crystal; space group; system; functional; remark; vacuum work function [eV]
hexagonal Al₃Hf₂Ru(10-10); #194; 9.0 Å slab; r2SCAN; -; 3.78
hexagonal Bi₂Mg₆Rh(10-10); #189; 7.0 Å slab; HSE06; doubtful; 3.76
hexagonal AlAuTi(11-20); #187; 4.3 Å slab; r2SCAN; -; 4.63
tetragonal AlCo₈(101); #139; 9.4 Å slab; HSE06; -; 4.07
tetragonal F₆HgNaRb₂(100); #87; 6.1 Å slab; r2SCAN; -; 7.36
tetragonal In₂LaNi₉(100); #127; 12.3 Å slab; AM05; doubtful; 4.28
Ca2Pd2In3; C2/m; (100) surface, 9.5 Å film; HSE06; -; 3.37
Ti2ZrMoTe8; -; neutral Te vacancy (next to 2 Ti and 1 Zr) in a sheet, 24-atom cell; r2SCAN; "not the ground state; doubtful"; 4.96